First-principles data

rhombohedral bismuth ferrite in R3c, #161, Au dopant on a Bi site, site fraction 1/8
functional: BEEF-vdW
remark: doubtful: it includes the strain energy of another functional's geometry
energy of substitution: 4.1 eV

copper(I) tetracyanoborate in P-43m, #215, Zn dopant on a N site, site fraction 1/16
functional: GGA-PBEsol
energy of substitution: 5.6 eV

tantalum tetratelluride in C2/c, #15, Ni dopant on a Ta site, site fraction 1/6
functional: GGA-PBEsol
remark: doubtful
energy of substitution: 2.0 eV

CaPdAlSi2 in I-4m2, As substituting for Si, 1 in 18
functional: HSE
energy of substitution: -0.1 eV

CdI2-type SiS2 in P-3m1, Zn substituting for Si, 1 in 9
functional: HSE06+D3(BJ)
energy of substitution: 3.0 eV

Ag2HgGeS4 in I-42m, O substituting for S, 1 in 16
functional: r²SCAN
energy of substitution: -0.8 eV

CuKS in P63/mmc, #194, Ag dopant on a K site, site fraction 1/8
functional: DFT-LDA
remark: doubtful: it includes the strain energy of another functional's geometry
energy of substitution: 2.8 eV

beta-silver aluminate, Br dopant on an O site (2-fold site), site fraction 1/16
functional: GGA-PBEsol
energy of substitution: 3.0 eV

fluorite-type Sn2Pt in Fm-3m, #225, Mg dopant on a Sn site, site fraction 1/16
functional: MS2
remark: doubtful: it includes the strain energy of another functional's geometry
energy of substitution: -0.9 eV

SnPt3Se8 in P-3m1, In substituting for Pt (site 1 of 2), 1 in 9
functional: rVV10
energy of substitution: 0.0 eV

InZnPd4Sc2 in R-3m, #166, Hf dopant on a Sc site, site fraction 1/8
functional: PET-OMat-S (machine-learned potential)
energy of substitution: 0.5 eV

Co4Mg3Si4 in I-43m, #217, Zn dopant on a Mg site, site fraction 1/12
functional: optB88-vdW
remark: doubtful: it includes the strain energy of another functional's geometry
energy of substitution: 0.8 eV

Sn3Ca9O2 in P-3m1, #164, Sr dopant on a Ca site (14-fold site), site fraction 1/18
functional: r²SCAN+D3(BJ)
energy of substitution: 0.3 eV

Co2CaBP in I4mm, #107, Fe dopant on a Co site, site fraction 1/10
functional: optPBE-vdW
remark: doubtful: it includes the strain energy of another functional's geometry
energy of substitution: 0.1 eV

ReSeTe, Sb dopant on a Se site (site 1 of 2) in a sheet, site fraction 1/12
functional: r²SCAN
energy of substitution: 1.5 eV

Fe2TiO5 in C2/c, V substituting for Ti, 1 in 4
functional: HSE
remark: doubtful: it includes the strain energy of another functional's geometry
energy of substitution: 1.8 eV

CdAg2SiS4 in Pmn21, #31, Cl dopant on a S site (site 1 of 3), site fraction 1/16
functional: GGA-PBEsol
energy of substitution: 1.1 eV

Zn2MgS2Te in Imm2, #44, Ca dopant on a Mg site, site fraction 1/5
functional: GGA-PBEsol
energy of substitution: -0.7 eV

Si4C in C2, #5, Bi dopant on a Si site (site 4 of 5), site fraction 1/32
functional: r²SCAN
energy of substitution: 2.5 eV

Al5Mo in R-3c, #167, Mg dopant on a Mo site, site fraction 1/8
functional: MACE-MPA-0 (machine-learned potential)
energy of substitution: 2.3 eV

LiBaPO4 in Cc, Sb substituting for P, 1 in 6
functional: GGA-PBEsol
energy of substitution: 5.9 eV

AgTi2 in I4/mmm, #139, Bi dopant on an Ag site, site fraction 1/9
functional: r²SCAN+SOC
energy of substitution: 0.2 eV

tantalum ditelluride, Bi dopant on a Ta site in a sheet, site fraction 1/12
functional: GGA-PBEsol
energy of substitution: 1.6 eV

Cu2Au3Zr3 in P-62m, #189, Nb dopant on a Zr site, site fraction 1/9
functional: r²SCAN+SOC
remark: doubtful: it includes the strain energy of another functional's geometry
energy of substitution: 1.2 eV

ZrTaIr2 in P4/mmm, Co substituting for Ir, 1 in 16
functional: r²SCAN+rVV10
energy of substitution: 1.4 eV

NiCo3Fe in R3m, #160, Ru dopant on a Fe site, site fraction 1/7
functional: r²SCAN
energy of substitution: 0.5 eV

ZrGa2-type Al2Ti, Pt dopant on an Al site (site 1 of 3), site fraction 1/24
functional: r²SCAN
energy of substitution: -1.5 eV

SnGe5 in Cm, As substituting for Sn, 1 in 6
functional: GGA-PBEsol
remark: doubtful
energy of substitution: 0.4 eV

Y4SiGeS2 in I-4m2, As substituting for Ge, 1 in 4
functional: SOGGA
remark: doubtful: it includes the strain energy of another functional's geometry
energy of substitution: -1.5 eV

GeBrAt in P3m1, #156, I dopant on an At site, site fraction 1/9
functional: HSE
remark: doubtful: it includes the strain energy of another functional's geometry
energy of substitution: 0.2 eV

Cu3SrSi2 in P63/mmc, #194, As dopant on a Si site, site fraction 1/12
functional: r²SCAN+rVV10
remark: doubtful: it includes the strain energy of another functional's geometry
energy of substitution: -0.5 eV

Ag6La2Ca in P6/mmm, #191, Zr dopant on a La site, site fraction 1/6
functional: r²SCAN+SOC
energy of substitution: 1.4 eV